crystal  system  functional  remark  result
H-Si(110) surface with each top Si atom singly terminated  etch step (*Si)(*SiH)2SiBr + HF(g) → (*Si)(*SiH)SiBrF + *SiH2 (HF breaking the Si-Si chain bond), supercell cross-section 1.25 nm²  HSE06-D3(BJ)//r2SCAN+rVV10  its k-points omit Γ, so the gap may be too wide  theoretical gap of the thin slab with its surface states (before the step) 2.51 eV; highest occupied level of the slab (before the step, relative to vacuum) -5.71 eV; lowest unoccupied level of the slab (before the step, relative to vacuum) -3.20 eV; theoretical gap of the thin slab with its surface states (at the transition state) 2.46 eV; theoretical gap of the thin slab with its surface states (with the products adsorbed) 2.47 eV
β-Si3N4(0001) surface with 6.0 OH groups and 6.0 NH groups per nm²  etch step (*N)2(*NH)SiF + HF(g) → (*N)(*NH)SiF2 + *NH (HF breaking the Si-N back bond (to *N)), supercell cross-section 1.50 nm²  HSE06-D3(BJ)//r2SCAN+rVV10  one edge is a state of the slab's back; the surface is metastable, as it has a lower form  theoretical gap of the thin slab with its surface states (before the step) 4.99 eV; highest occupied level of the slab (before the step, relative to vacuum) -7.22 eV; lowest unoccupied level of the slab (before the step, relative to vacuum) -2.22 eV; theoretical gap of the thin slab with its surface states (with the products adsorbed) 5.03 eV
OH-terminated amorphous SiO2 (4.1 OH nm⁻²)  etch step (*O)SiF3 + SF4(g) → *OSF3 + SiF4(g) (SF4 breaking the last Si-O back bond; once the site has reacted with 2 HF), Si site, reactant r(Si-F) = 1.56, 1.57, 1.57 Å and r(Si-O) = 1.60 Å, rupture of the 1.60 Å bond, A_cell = 1.45 nm²  HSE06-D3(BJ)//r2SCAN+rVV10  one patch of a glass that a learned potential made; one site of one small amorphous model; the surface is metastable, as it has a lower form  theoretical gap of the thin slab with its surface states (before the step) 7.52 eV; highest occupied level of the slab (before the step, relative to vacuum) -9.15 eV; lowest unoccupied level of the slab (before the step, relative to vacuum) -1.62 eV; theoretical gap of the thin slab with its surface states (after the step, with any gaseous product gone) 6.58 eV; highest occupied level of the slab (after the step, with any gaseous product gone, relative to vacuum) -8.55 eV; lowest unoccupied level of the slab (after the step, with any gaseous product gone, relative to vacuum) -1.97 eV
hydroxylated monoclinic HfO2(-111), with 2.3 terminal OH, 2.3 bridging OH and 2.3 H2O per nm²  reaction O-H* + SiMe3(NMe2) → O-SiMe3* + HNMe2 (first ligand exchange), slab area 1.31 nm² per cell  HSE06-D3(BJ)//r2SCAN+rVV10  -  theoretical gap of the thin slab with its surface states (before the step) 5.84 eV; highest occupied level of the slab (before the step, relative to vacuum) -7.30 eV; lowest unoccupied level of the slab (before the step, relative to vacuum) -1.46 eV; theoretical gap of the thin slab with its surface states (at the transition state) 5.65 eV; theoretical gap of the thin slab with its surface states (after the step, with any gaseous product gone) 5.80 eV; highest occupied level of the slab (after the step, with any gaseous product gone, relative to vacuum) -7.02 eV
H-covered AlN(000-1)  reaction InCH3(g) → InCH3* (adsorption of a growth species), H on three top atoms in four, 1.00 nm² cell  HSE06-D3(BJ)//r2SCAN+rVV10  its k-points omit Γ, so the gap may be too wide  theoretical gap of the thin slab with its surface states (before adsorption) 4.11 eV; highest occupied level of the slab (before adsorption, relative to vacuum) -4.78 eV; lowest unoccupied level of the slab (before adsorption, relative to vacuum) -0.67 eV; theoretical gap of the thin slab with its surface states (with the molecule adsorbed) 2.60 eV; highest occupied level of the slab (with the molecule adsorbed, relative to vacuum) -4.61 eV; lowest unoccupied level of the slab (with the molecule adsorbed, relative to vacuum) -2.01 eV
H/Ge(100)-(2×1) with H-Ge-Ge-H dimers  etch step (*Ge)2(*GeH)GeF + HF(g) → (*Ge)(*GeH)GeF2 + *GeH (HF breaking the Ge-Ge back bond), supercell cross-section 1.28 nm²  HSE06-D3(BJ)//r2SCAN+rVV10  its k-points omit Γ, so the gap may be too wide  theoretical gap of the thin slab with its surface states (before the step) 1.75 eV; highest occupied level of the slab (before the step, relative to vacuum) -5.41 eV; lowest unoccupied level of the slab (before the step, relative to vacuum) -3.66 eV; theoretical gap of the thin slab with its surface states (at the transition state) 1.69 eV; theoretical gap of the thin slab with its surface states (with the products adsorbed) 1.78 eV
H/Si(001)-(2×1) surface  reaction GaCH3(g) + H* → GaH(CH3)* (insertion in a surface bond) at a surface Ge atom next to Si, slab area 2.36 nm² per cell  HSE06-D3(BJ)//r2SCAN+rVV10  its k-points omit Γ, so the gap may be too wide  theoretical gap of the thin slab with its surface states (before the step) 2.42 eV; highest occupied level of the slab (before the step, relative to vacuum) -5.61 eV; lowest unoccupied level of the slab (before the step, relative to vacuum) -3.20 eV; theoretical gap of the thin slab with its surface states (at the transition state) 1.78 eV; theoretical gap of the thin slab with its surface states (with the products adsorbed) 2.42 eV
clean Si(001)-2×1, strained by −3.0% in its plane  reaction Sb (adatom) + Si (top layer) → Sb (top layer) + Si (adatom) (incorporation of an adatom), slab area 2.22 nm² per cell  HSE06-D3(BJ)//r2SCAN+rVV10  its k-points omit Γ, so the gap may be too wide  theoretical gap of the thin slab with its surface states (with Sb as an adatom) 1.06 eV; highest occupied level of the slab (with Sb as an adatom, relative to vacuum) -5.36 eV; lowest unoccupied level of the slab (with Sb as an adatom, relative to vacuum) -4.30 eV; theoretical gap of the thin slab with its surface states (with Sb in the top layer, and the Si atom that it displaced as an adatom nearby) 1.14 eV; highest occupied level of the slab (with Sb in the top layer, and the Si atom that it displaced as an adatom nearby, relative to vacuum) -5.41 eV; lowest unoccupied level of the slab (with Sb in the top layer, and the Si atom that it displaced as an adatom nearby, relative to vacuum) -4.28 eV
clean (100) facet of MgO  etch step *Mg + *OH + HF(g) → *Mg-F + H2O(g) (HF turning OH into H2O; once the site has reacted with 1 HF), supercell cross-section 1.41 nm²  HSE06-D3(BJ)//r2SCAN+rVV10  -  theoretical gap of the thin slab with its surface states (before the step) 4.92 eV; highest occupied level of the slab (before the step, relative to vacuum) -6.66 eV; lowest unoccupied level of the slab (before the step, relative to vacuum) -1.74 eV; theoretical gap of the thin slab with its surface states (after the step, with any gaseous product gone) 4.92 eV; highest occupied level of the slab (after the step, with any gaseous product gone, relative to vacuum) -6.53 eV; lowest unoccupied level of the slab (after the step, with any gaseous product gone, relative to vacuum) -1.61 eV
bare GeO2 rutile (110)  etch step HBr(g) → Br (on 1 Ge) + H (on 1 O) (HBr splitting its H-Br bond, starting over Ge and O), supercell cross-section 1.07 nm²  HSE06-D3(BJ)//r2SCAN+rVV10  sensitive to the slab's thickness  theoretical gap of the thin slab with its surface states (before the step) 3.49 eV; highest occupied level of the slab (before the step, relative to vacuum) -9.17 eV; lowest unoccupied level of the slab (before the step, relative to vacuum) -5.68 eV; theoretical gap of the thin slab with its surface states (with the products adsorbed) 3.07 eV
GaN(10-10), with one NH2 on each top Ga and one H on each top N  etch step *Ga + *NH2 + HBr(g) → *Ga-Br + NH3(g) (HBr turning NH2 into NH3), 0.99 nm² cell  HSE06-D3(BJ)//r2SCAN+rVV10  -  theoretical gap of the thin slab with its surface states (before the step) 3.57 eV; highest occupied level of the slab (before the step, relative to vacuum) -5.73 eV; lowest unoccupied level of the slab (before the step, relative to vacuum) -2.15 eV; theoretical gap of the thin slab with its surface states (after the step, with any gaseous product gone) 3.58 eV; highest occupied level of the slab (after the step, with any gaseous product gone, relative to vacuum) -6.19 eV; lowest unoccupied level of the slab (after the step, with any gaseous product gone, relative to vacuum) -2.61 eV
4H-SiC(0001), with one H on each top Si atom  etch step (*C)3SiH + H2O(g) → (*C)3Si(OH) + H2(g) (H2O replacing H), 0.98 nm² cell  HSE06-D3(BJ)//r2SCAN+rVV10  on the hexagonally stacked one of this polytype's two terraces  theoretical gap of the thin slab with its surface states (before the step) 3.44 eV; highest occupied level of the slab (before the step, relative to vacuum) -6.51 eV; lowest unoccupied level of the slab (before the step, relative to vacuum) -3.07 eV; theoretical gap of the thin slab with its surface states (at the transition state) 3.41 eV; theoretical gap of the thin slab with its surface states (after the step, with any gaseous product gone) 3.42 eV; highest occupied level of the slab (after the step, with any gaseous product gone, relative to vacuum) -6.41 eV